DFT results

A neutral vacant oxygen site (Va_O) (site 3 of 6) in TaNb2BiO10 [#38] (28-atom supercell, referenced to the pure elements) was studied in PBE, where its formation energy E_f equals -0.89 eV.
A neutral germanium interstitial (Ge_i) in ordered ThSi0.5Ge0.5 [#26] (32-atom supercell, referenced to the pure elements) was studied in r2SCAN+rVV10, where its formation energy E_f equals 1.99 eV.